Calculated properties

* scheelite-type HfSiO4 (I41/a), Cu interstitial: the study of a defect (r2SCAN, against HSE06's band edges) formation energy of the defect with the Fermi level at mid-gap, under growth conditions that favour it 4.89 eV, mid-gap formation enthalpy ΔH_f of the Cu interstitial (Δμ_Cu = 0 relative to the element) 4.89 eV
* Au1 Pd1 Ta2 W4 (Pmma): r2SCAN shear modulus of elasticity 111 GPa, Young's modulus 293 GPa
* Cs1 Pd2 Se2 (I4/mmm): r2SCAN D_calc 6.41 g/cc, E_compound − E_competing phases 207 meV atom⁻¹, cohesive energy 3.36 eV per atom, total DOS at the Fermi energy 0.98 per eV per atom
* O24 Si1 V5 Y6 (I-4m2): r2SCAN+U (remark: the magnetic order is undecided) magnetic moment per atom 0.03 Bohr magnetons per atom